Computed values

The (11-20) surface plane of hexagonal rubidium lutetium oxide (RbLuO2) (space group P6_3/mmc, no. 194) (slab thickness = 8.5 Å) was studied in r²SCAN, where its E_vac − E_CBM equals 0.83 eV.

The (0001) surface plane of hexagonal PtCu3 intermetallic (space group P6_3/mmc, no. 194) (slab thickness = 4.2 Å) was studied in BLYP, where its WF equals 4.83 eV.

The (11-20) surface plane of hexagonal LaInAl intermetallic (space group P-6m2, no. 187) (slab thickness = 7.1 Å) was studied in PBEsol, where its WF equals 3.90 eV.

A neutral titanium-on-zirconium antisite defect (TiZr) (site 1 of 2) in a sheet of zirconium titanium palladium telluride (Zr2TiPdTe8) (supercell of 36 atoms) was studied in HSE06, where its theoretical maximum gap around the Fermi energy equals 0.221 eV and its theoretical occupied-unoccupied gap equals 0.221 eV.

Within r²SCAN, tetragonal La2PtZn3Ga4 intermetallic (space group P-4m2, no. 115) is found to have a length of lattice vector a of 4.293 Å and a unit cell dimension c of 10.57 Å.

The (11-20) surface of CuInS2 (space group R3m) (5.8 Å film) was studied in HSE06, where its theoretical band gap equals 1.16 eV. In experiments on bulk CuInS2 (phase not stated), the band gap is 1.45 eV (photocathode material).

Within rev-vdW-DF2, a lithium atom occupying a germanium lattice site (LiGe) in orthorhombic copper germanium selenide (space group Imm2, no. 44) (1-in-5 replacement) is found to have a mean density of states in a window of roughly ±0.4 eV centred on EF of 0.374 states/eV per atom.

Within LDA, the (10-11) surface plane of trigonal Ca2SF2 (space group P-3m1, no. 164) (slab thickness = 9.0 Å) is found to have an ionization potential (IP) of 2.58 eV.

A zinc atom occupying a copper lattice site (ZnCu) in stannite-type Cu2HgSnTe4 (1-in-8 replacement) was studied in HSE06, where its theoretical maximum gap around the Fermi energy equals 0.325 eV and its theoretical occupied-unoccupied gap equals 0.000 eV.

A neutral titanium-on-iridium antisite defect (TiIr) in tetragonal Ti2IrRh9 intermetallic (space group P4/mmm, no. 123) (48-atom cell, μi = μi(pure element)) was studied in HSE06 (remark: doubtful: it includes the strain energy of another functional's geometry), where its defect formation energy equals -3.34 eV.

Within HSE06, the (100) surface plane of orthorhombic silver thioarsenate (space group Pmn2_1, no. 31) (slab thickness = 3.9 Å) is found to have an E_vac − E_CBM of 3.43 eV.

A neutral native silver interstitial (Ag_i) in tetragonal chromium silver sulfide (Cr2AgS4) (space group I4_1/amd, no. 141) (28-atom cell, μi = μi(pure element)) was studied in SevenNet-0 (machine-learned potential), where its defect formation energy equals 1.06 eV.

A zirconium atom occupying a hafnium lattice site (ZrHf) (9-fold site) in monoclinic Hf3CuGa3 intermetallic (space group C2/m, no. 12) (1-in-18 replacement) was studied in PBEsol, where its energy of substitution equals -0.23 eV.

A phosphorus atom occupying a nitrogen lattice site (PN) in rhombohedral NaNCO (space group R3m, no. 160) (1-in-8 replacement) was studied in SevenNet-l3i5 (machine-learned potential), where its energy of substitution equals 2.21 eV.

Within PBEsol, tetragonal ZrMo2Ga4 intermetallic (space group I4/mmm, no. 139) is found to have an incompressibility of 165 GPa.

The (110) surface plane of tetragonal chromium nickel nitride (CrNiN2) (space group I-42d, no. 122) (slab thickness = 6.1 Å) was studied in SevenNet-l3i5 (machine-learned potential), where its specific surface energy equals 1.12 J/m2.

Within r²SCAN, a neutral Ru vacancy (next to 6 La and 3 Mg) in MgLaRu (space group P31m) (27-atom cell) is found to have an average outward displacement of the defect's nearest neighbors of 0.078 Å and a maximum host-atom displacement of 0.397 Å.

The (110) surface plane of orthorhombic Fe3PtPd2 intermetallic (space group Pmmm, no. 47) (slab thickness = 8.7 Å) was studied in PBEsol, where its magnetic moment equals 1.67 μ_B/atom.

Within PBEsol, Zr2IrP (space group P21/m) is found to have a Debye temperature derived from elastic moduli of 356.6 K.

Within HSE06, a neutral mercury-on-zinc antisite defect (HgZn) (next to 2 S and 2 Se) in monoclinic ordered Hg0.5Zn0.5S0.75Se0.25 (space group Pm, no. 6) (32-atom cell, μi = μi(pure element)) (remark: doubtful: it includes the strain energy of another functional's geometry) is found to have a defect formation energy of 1.38 eV.

Within r2SCAN+D3(BJ)+SOC, a tellurium atom occupying a selenium lattice site (TeSe) (next to 1 Hf and 2 Ta) in monoclinic titanium hafnium tantalum selenide (TiHf2TaSe8) (space group C2/m, no. 12) (1-in-24 replacement) is found to have a mean density of states in a window of roughly ±0.4 eV centred on EF of 0.357 states/eV per atom.

rhombohedral francium osmium fluoride (FrOsF6) (space group R-3, no. 148) was studied in r2SCAN+D3(BJ)-ATM (remark: doubtful: it includes the strain energy of another functional's geometry), where its E_f equals -2.42 eV per atom.

Within HSE06, monoclinic Ta6Nb5 intermetallic (space group C2/m, no. 12) is found to have a theoretical band gap of 0.00 eV.

Within HSE12s, the (110) surface of CsO (space group Cmce) (8.0 Å film) is found to have an E_vac − E_CBM of 0.77 eV.